SevenNet-l3i5+D3(BJ) (machine-learned potential) run on Rb₂KRhF₆ (space group Fm3̄m), (110) surface, 12.6 Å slab finished: surface energy = 0.44 J/m²
r2SCAN run on Y2BiTe (space group R-3m), (11-20) surface, 10.9 Å film finished: density of states within about 0.2 eV of the Fermi level = 0.526 states/eV per atom
r2SCAN run on AgIBr₂ (space group C2/m), (100) surface, 7.4 Å slab finished: ionization energy = 5.91 eV
PBEsol+DMFT run on Mn₂Al₂SiGe (space group Imma) finished: largest lasting moment of a d shell in the paramagnet = 1.511 μB, largest instantaneous moment of a d shell = 2.325 μB, mass enhancement of the quasiparticles = 3.373
r2SCAN+SOC run on La₂Pd₄Ge₃Si (space group P4̄m2), neutral La vacancy, 30-atom cell, chemical potentials of the pure elements (remark: doubtful: it includes the strain energy of another functional's geometry) finished: formation energy = 4.65 eV
rVV10 run on Pt₂SSe₂Te (space group P2₁), two-dimensional crystal, 4-layer (remark: doubtful: the gap is so narrow that the bands may be inverted) finished: hole mass (harmonic mean over directions) = 0.906 m_e
PBEsol run on Sn₄Cd₂Te₅S (space group Cmmm) finished: density of states within about 0.4 eV of the Fermi level = 0.213 states/eV per atom
PBEsol run on CaZn₂TeO₆ (space group R3) finished: lattice constant a = 5.334 Å, lattice constant c = 14.39 Å, density = 5.540 g/cm³, mean distance to the nearest neighbour = 1.988 Å, mean distance from Zn to its 3 nearest neighbours = 1.997 Å
TASK run on CsAcSSe (space group R3m) finished: electron effective mass = 0.63 electron masses
GAM run on PtZn₇ (space group Fm3̄m) finished: density of states within about 0.4 eV of the Fermi level = 0.251 states/eV per atom
HSE06 run on BaAl2Ti2O8 (space group P-3), Ge substituting for Al, 1 in 4 finished: calculated widest gap near the Fermi level = 5.304 eV, calculated gap between filled and empty levels = 0.000 eV, net spin moment of the cell = 1 μB, largest spin moment on one atom = 0.825 μB
LDA run on Hf₃S₂Se₂Te₂ (space group C2) (remark: doubtful: it includes the strain energy of another functional's geometry) finished: formation energy = -1.26 eV per atom
SevenNet-l3i5 (machine-learned potential) run on InSb₂S₄F, substitutional Mg on the Sb site (5-fold site) in a sheet, 1 of 8 replaced finished: substitution energy = -1.98 eV
MACE-MPA-0 (machine-learned potential) run on Cd4ZnHgS4Se2 (space group Cm) finished: volume = 26.5 Å³ per atom
PBEsol run on Zr4NbN4 (space group I4/m), (100) surface, 10.6 Å film finished: surface energy = 2.28 J/m²
r2SCAN+D3(BJ) run on TiPt3S8 (space group P-3m1), Sb substituting for Pt (site 1 of 2), 1 in 12 finished: calculated widest gap near the Fermi level = 0.486 eV, calculated gap between filled and empty levels = 0.000 eV
optB88-vdW run on Pb4Cd2Se5Te (space group P-3m1) finished: elastic Debye temperature = 190.3 K
HSE06 run on Pd5AuAl6 (space group P2/m), (001) surface, 6.5 Å film (remark: doubtful: it includes the strain energy of another functional's geometry) finished: surface energy = 1.33 J/m²
HSE06 run on AuBi (space group Fm3̄m), (110) surface, 10.3 Å slab finished: work function = 4.48 eV
SOGGA11 run on FeCoPt₂ (space group I4/mmm), neutral Fe vacancy, 32-atom cell, chemical potentials of the pure elements (remark: doubtful: it includes the strain energy of another functional's geometry) finished: formation energy = 2.02 eV
HSE06 run on TiCoSi (space group P4/nmm), neutral Si-on-Co antisite, 24-atom cell, from the pure elements (remark: doubtful: it includes the strain energy of another functional's geometry) finished: formation energy = 0.21 eV
r2SCAN run on Heusler NbCo2Al (space group Fm-3m), Cd substituting for Co, 12.5% Cd finished: density of states within about 0.4 eV of the Fermi level = 0.286 states/eV per atom, spin polarisation near the Fermi level = 22.51 %, net spin moment of the cell = 7.512 μB, largest spin moment on one atom = 1.340 μB
r2SCAN run on CaAu₆Zn₆ (space group P6/mmm), neutral Zn on the Au site (14-fold site), 39-atom cell, chemical potentials of the pure elements finished: formation energy = 0.48 eV
HSE06 run on scheelite-type LuVO4 (space group I41/a) finished: formation energy = -3.07 eV per atom
r2SCAN-L run on MgSnGeO₃ (space group Cm) finished: median energy of the optical transitions = 5.242 eV
HSE06 run on LiIn₂BiSeS (space group Imm2) finished: calculated band gap = 0.00 eV
PET-OMAD-S (machine-learned potential) run on Mg₄Pt₅Cu (space group P4/mmm), neutral Cu on the Mg site (site 1 of 2), 40-atom cell, chemical potentials of the pure elements finished: formation energy = 1.27 eV
r2SCAN+SOC run on CuIn₂PSe₂ (space group I4̄m2) finished: volume = 25.0 Å³ per atom
r2SCAN+SOC run on Sr₅Pd₂Ag (space group Fmmm), neutral Ag on the Pd site, 32-atom supercell finished: density of states within about 0.4 eV of the Fermi level = 0.593 states/eV per atom
LDA run on perovskite SrIrO₃ (space group Pnma), (001) surface, 5.5 Å slab (remark: doubtful: it includes the strain energy of another functional's geometry) finished: surface energy = 1.50 J/m²
PET-OMat-S (machine-learned potential) run on RuRhCoAl (space group P3m1), (112̄0) surface, 8.2 Å slab finished: surface energy = 2.11 J/m²
PBEsol run on NbW₂ (space group Fd3̄m), substitutional Y on the Nb site, 1 of 8 replaced finished: density of states within about 0.4 eV of the Fermi level = 0.843 states/eV per atom